Relaxed structures from a DFT study of Ge on Si's site next to P on Si's site in SiC (P63mc); 4H polytype

They can include metastable forms, forms that only their symmetry keeps from distorting, and reference structures, such as a clean host or a free molecule. Many lattices were held, and may come from another functional. Learned potentials proposed many of the starting structures, and made any amorphous part.

A supercell with the defect (48 C, 1 Ge, 1 P and 46 Si atoms, charge +1), relaxed in r2SCAN:
96
Lattice="9.2337 5.3311 0 -9.2337 5.3311 0 0 5.3311 10.0772" pbc="T T T"
Si -1.54 2.676 0.009
Si 6.15 5.329 0.011
Si 0.007 10.658 0.011
C -1.54 2.672 1.903
C 1.539 2.663 1.888
C -6.154 5.329 1.894
C -3.079 5.33 1.881
C -0.003 5.33 1.896
C 3.08 5.33 1.888
C 6.151 5.329 1.896
C -4.614 7.993 1.893
C -1.544 7.995 1.893
C 1.539 7.996 1.89
C 4.617 7.996 1.891
C 0.003 10.661 1.898
Si 0.002 1.778 2.52
Si -4.611 4.443 2.499
Si -1.547 4.449 2.507
Si 1.541 4.439 2.512
Si 4.617 4.439 2.52
Si -6.157 7.107 2.517
Si -3.078 7.097 2.503
Si 0.002 7.109 2.517
Si 3.078 7.107 2.516
Si 6.155 7.106 2.52
Si -1.54 9.774 2.516
Si 1.541 9.771 2.521
C 1.534 4.44 4.404
C -1.592 4.473 4.437
C -3.078 7.045 4.434
C -6.158 7.107 4.413
C 0.004 7.109 4.414
C 3.086 7.114 4.412
C 6.156 7.104 4.415
C -4.611 9.759 4.414
C -1.543 9.767 4.406
C 1.551 9.773 4.415
C 4.664 9.799 4.425
C -0.006 12.45 4.414
P -3.088 5.326 5.031
Si 0.015 5.341 5.038
Si 3.08 5.329 5.039
Si -7.697 7.998 5.041
Si -4.632 7.992 5.049
Si -1.523 8.003 5.038
Si 1.544 7.998 5.043
Si 4.625 7.983 5.047
Si 7.684 7.986 5.049
Si -3.078 10.658 5.041
Si 0 10.665 5.039
Si 3.071 10.676 5.047
C 6.101 10.631 6.842
C 0.057 5.298 6.905
C -4.615 7.996 6.927
C 1.536 7.995 6.929
C 4.607 7.99 6.925
C -1.54 8.062 6.904
C -6.147 10.659 6.924
C -3.08 10.671 6.926
C 0.001 10.673 6.925
C 3.068 10.659 6.926
C -1.539 13.331 6.928
C 1.545 13.321 6.926
Si 6.144 8.861 7.548
Si 4.588 11.557 7.549
Ge -1.527 6.228 7.554
Si 1.556 6.218 7.559
Si -6.158 8.887 7.56
Si -3.083 8.903 7.557
Si 0.006 8.903 7.558
Si 3.071 8.883 7.56
Si -4.619 11.548 7.557
Si -1.539 11.552 7.558
Si 1.534 11.554 7.56
Si 0.012 14.205 7.559
C 6.154 8.896 9.44
C 4.623 11.549 9.441
C -1.544 6.219 9.514
C 1.539 6.219 9.454
C -6.156 8.886 9.453
C -3.078 8.888 9.45
C -0.002 8.887 9.453
C 3.077 8.886 9.453
C -4.618 11.554 9.451
C -1.539 11.554 9.452
C 1.538 11.551 9.455
C 0 14.218 9.454
Si -4.615 7.998 10.07
Si 1.538 7.995 10.074
Si 4.616 7.998 10.071
Si -6.155 10.662 10.075
Si -3.078 10.665 10.064
Si -0.001 10.663 10.076
Si 3.078 10.661 10.073
Si -1.539 13.33 10.07
Si 1.54 13.327 10.076

A supercell with the defect (48 C, 1 Ge, 1 P and 46 Si atoms, charge +1), relaxed in HSE06:
96
Lattice="9.2337 5.3311 0 -9.2337 5.3311 0 0 5.3311 10.0772" pbc="T T T"
Si -1.54 2.676 0.01
Si 6.15 5.33 0.012
Si 0.007 10.658 0.011
C -1.54 2.672 1.904
C 1.539 2.663 1.888
C -6.154 5.328 1.894
C -3.079 5.33 1.881
C -0.003 5.33 1.896
C 3.08 5.33 1.888
C 6.151 5.329 1.896
C -4.614 7.993 1.893
C -1.544 7.995 1.893
C 1.539 7.996 1.89
C 4.617 7.996 1.891
C 0.003 10.661 1.899
Si 0.002 1.778 2.52
Si -4.611 4.443 2.5
Si -1.547 4.449 2.508
Si 1.541 4.439 2.512
Si 4.616 4.439 2.52
Si -6.157 7.107 2.517
Si -3.078 7.097 2.503
Si 0.002 7.109 2.517
Si 3.078 7.107 2.516
Si 6.155 7.106 2.52
Si -1.54 9.774 2.516
Si 1.541 9.771 2.52
C 1.534 4.439 4.404
C -1.593 4.474 4.438
C -3.078 7.043 4.435
C -6.158 7.107 4.413
C 0.003 7.109 4.414
C 3.086 7.114 4.412
C 6.156 7.104 4.415
C -4.611 9.759 4.414
C -1.543 9.767 4.406
C 1.551 9.773 4.415
C 4.666 9.799 4.425
C -0.006 12.45 4.414
P -3.088 5.326 5.03
Si 0.014 5.341 5.038
Si 3.08 5.329 5.038
Si -7.697 7.998 5.041
Si -4.632 7.991 5.048
Si -1.524 8.003 5.038
Si 1.544 7.998 5.043
Si 4.625 7.983 5.047
Si 7.684 7.986 5.049
Si -3.078 10.658 5.041
Si 0 10.665 5.039
Si 3.071 10.675 5.047
C 6.103 10.633 6.841
C 0.055 5.299 6.906
C -4.615 7.996 6.927
C 1.536 7.995 6.929
C 4.607 7.991 6.926
C -1.54 8.06 6.905
C -6.147 10.659 6.924
C -3.08 10.672 6.926
C 0.001 10.673 6.925
C 3.068 10.658 6.926
C -1.539 13.331 6.928
C 1.546 13.321 6.926
Si 6.144 8.861 7.548
Si 4.589 11.556 7.548
Ge -1.528 6.228 7.554
Si 1.556 6.218 7.559
Si -6.158 8.887 7.56
Si -3.083 8.903 7.557
Si 0.005 8.903 7.558
Si 3.071 8.883 7.56
Si -4.619 11.549 7.557
Si -1.539 11.552 7.558
Si 1.534 11.554 7.56
Si 0.012 14.205 7.559
C 6.154 8.896 9.44
C 4.623 11.549 9.441
C -1.545 6.22 9.512
C 1.538 6.219 9.453
C -6.156 8.886 9.453
C -3.078 8.888 9.45
C -0.002 8.887 9.453
C 3.077 8.886 9.453
C -4.618 11.554 9.451
C -1.539 11.555 9.452
C 1.538 11.552 9.455
C 0 14.218 9.454
Si -4.615 7.998 10.069
Si 1.538 7.996 10.074
Si 4.616 7.998 10.071
Si -6.155 10.662 10.075
Si -3.078 10.665 10.063
Si -0.001 10.663 10.076
Si 3.078 10.661 10.072
Si -1.539 13.331 10.07
Si 1.54 13.328 10.076

A supercell with the defect (48 C, 1 Ge, 1 P and 46 Si atoms, charge +1), relaxed in PBEsol:
96
Lattice="9.2337 5.3311 0 -9.2337 5.3311 0 0 5.3311 10.0772" pbc="T T T"
Si -1.54 2.676 0.009
Si 6.149 5.329 0.012
Si 0.007 10.658 0.01
C -1.54 2.671 1.903
C 1.539 2.663 1.888
C -6.154 5.328 1.895
C -3.079 5.329 1.881
C -0.003 5.329 1.896
C 3.08 5.33 1.888
C 6.151 5.329 1.896
C -4.613 7.993 1.893
C -1.544 7.995 1.893
C 1.538 7.995 1.89
C 4.617 7.996 1.891
C 0.003 10.661 1.898
Si 0.002 1.778 2.52
Si -4.611 4.443 2.501
Si -1.546 4.448 2.509
Si 1.542 4.439 2.512
Si 4.616 4.439 2.52
Si -6.157 7.107 2.517
Si -3.078 7.097 2.504
Si 0.002 7.109 2.517
Si 3.078 7.106 2.516
Si 6.155 7.106 2.52
Si -1.54 9.774 2.516
Si 1.541 9.77 2.52
C 1.534 4.439 4.404
C -1.593 4.474 4.437
C -3.078 7.042 4.434
C -6.157 7.107 4.412
C 0.003 7.109 4.413
C 3.086 7.115 4.411
C 6.156 7.104 4.414
C -4.611 9.759 4.414
C -1.542 9.767 4.406
C 1.551 9.773 4.414
C 4.666 9.8 4.425
C -0.006 12.45 4.414
P -3.087 5.326 5.03
Si 0.013 5.341 5.037
Si 3.08 5.329 5.038
Si -7.697 7.998 5.041
Si -4.631 7.991 5.048
Si -1.525 8.002 5.037
Si 1.543 7.998 5.043
Si 4.625 7.985 5.047
Si 7.685 7.987 5.049
Si -3.078 10.658 5.041
Si 0 10.665 5.039
Si 3.072 10.675 5.047
C 6.103 10.633 6.84
C 0.054 5.299 6.906
C -4.615 7.996 6.928
C 1.535 7.995 6.929
C 4.606 7.991 6.926
C -1.541 8.059 6.905
C -6.148 10.659 6.924
C -3.08 10.672 6.926
C 0 10.673 6.924
C 3.068 10.658 6.926
C -1.539 13.331 6.928
C 1.546 13.321 6.926
Si 6.144 8.862 7.548
Si 4.589 11.556 7.549
Ge -1.529 6.227 7.554
Si 1.556 6.218 7.559
Si -6.158 8.887 7.56
Si -3.084 8.903 7.557
Si 0.005 8.903 7.558
Si 3.071 8.883 7.561
Si -4.619 11.549 7.557
Si -1.54 11.552 7.558
Si 1.534 11.554 7.56
Si 0.011 14.205 7.56
C 6.154 8.896 9.44
C 4.623 11.549 9.441
C -1.545 6.219 9.511
C 1.539 6.219 9.453
C -6.156 8.886 9.453
C -3.078 8.888 9.451
C -0.002 8.887 9.453
C 3.077 8.886 9.454
C -4.618 11.554 9.452
C -1.539 11.555 9.452
C 1.538 11.551 9.455
C 0 14.218 9.454
Si -4.615 7.998 10.07
Si 1.538 7.996 10.074
Si 4.616 7.998 10.072
Si -6.155 10.662 10.075
Si -3.078 10.665 10.064
Si -0.001 10.663 10.076
Si 3.079 10.661 10.072
Si -1.54 13.331 10.07
Si 1.54 13.327 10.076

A supercell with the defect (48 C, 1 Ge, 1 P and 46 Si atoms, charge +1), relaxed in RPBE:
96
Lattice="9.2337 5.3311 0 -9.2337 5.3311 0 0 5.3311 10.0772" pbc="T T T"
Si -1.54 2.676 0.011
Si 6.149 5.329 0.013
Si 0.008 10.658 0.012
C -1.54 2.672 1.904
C 1.539 2.663 1.887
C -6.154 5.328 1.894
C -3.079 5.33 1.881
C -0.003 5.33 1.896
C 3.08 5.33 1.888
C 6.15 5.329 1.897
C -4.614 7.994 1.893
C -1.544 7.995 1.893
C 1.538 7.995 1.89
C 4.617 7.995 1.891
C 0.003 10.66 1.899
Si 0.002 1.778 2.52
Si -4.612 4.443 2.499
Si -1.546 4.449 2.509
Si 1.542 4.439 2.512
Si 4.616 4.439 2.521
Si -6.157 7.107 2.517
Si -3.078 7.098 2.503
Si 0.002 7.109 2.517
Si 3.077 7.106 2.516
Si 6.155 7.106 2.521
Si -1.54 9.775 2.516
Si 1.541 9.77 2.521
C 1.535 4.439 4.403
C -1.59 4.473 4.436
C -3.078 7.046 4.433
C -6.158 7.107 4.412
C 0.003 7.109 4.413
C 3.085 7.114 4.411
C 6.156 7.104 4.415
C -4.611 9.759 4.414
C -1.542 9.768 4.405
C 1.55 9.773 4.414
C 4.662 9.798 4.423
C -0.006 12.45 4.414
P -3.088 5.326 5.029
Si 0.015 5.34 5.036
Si 3.08 5.329 5.038
Si -7.696 7.998 5.041
Si -4.632 7.992 5.048
Si -1.524 8.004 5.036
Si 1.543 7.998 5.043
Si 4.624 7.983 5.046
Si 7.685 7.987 5.049
Si -3.078 10.658 5.041
Si 0 10.665 5.038
Si 3.071 10.675 5.046
C 6.098 10.63 6.843
C 0.059 5.296 6.904
C -4.615 7.996 6.928
C 1.535 7.995 6.929
C 4.606 7.99 6.926
C -1.541 8.065 6.903
C -6.147 10.658 6.924
C -3.08 10.673 6.926
C 0.001 10.673 6.924
C 3.067 10.658 6.927
C -1.539 13.331 6.929
C 1.546 13.321 6.926
Si 6.143 8.861 7.549
Si 4.588 11.556 7.55
Ge -1.528 6.228 7.555
Si 1.557 6.218 7.559
Si -6.158 8.887 7.56
Si -3.084 8.904 7.557
Si 0.006 8.904 7.558
Si 3.071 8.883 7.561
Si -4.619 11.549 7.558
Si -1.539 11.553 7.559
Si 1.534 11.554 7.56
Si 0.013 14.204 7.56
C 6.154 8.896 9.441
C 4.623 11.549 9.441
C -1.544 6.219 9.517
C 1.539 6.219 9.453
C -6.156 8.886 9.453
C -3.078 8.888 9.45
C -0.002 8.887 9.453
C 3.077 8.886 9.453
C -4.618 11.554 9.451
C -1.539 11.555 9.452
C 1.538 11.551 9.455
C 0 14.218 9.454
Si -4.615 7.998 10.069
Si 1.538 7.995 10.073
Si 4.616 7.998 10.072
Si -6.155 10.662 10.075
Si -3.078 10.665 10.064
Si -0.001 10.663 10.076
Si 3.079 10.661 10.072
Si -1.539 13.331 10.07
Si 1.54 13.327 10.076
